DFT results

An O atom (bonded to 1 In, 1 Ga and 1 Zn; 3.40 Å from the defect) at interstitial H (charge -1; as H on metal; nearest metals Zn at 1.7 Å, Ga at 1.8 Å, Ga at 3.0 Å, Zn at 3.3 Å and Ga at 3.3 Å) in InGaZnO4 quenched into the amorphous state at 3 K ps⁻¹ was studied in r²SCAN (remark: not checked against measurements; a learned potential made the glass; usually not the lowest form at this charge; includes a lasting rearrangement of the glass; without the cell's charged background, about 0.2 eV higher per unit of positive charge; with the core hole its sign may differ), where its initial-state chemical shift of the O 1s binding energy from its mean in the defect-free film equals 0.21 eV and its O 1s BE shift (initial state only, same atom, defective minus pristine) equals 0.06 eV.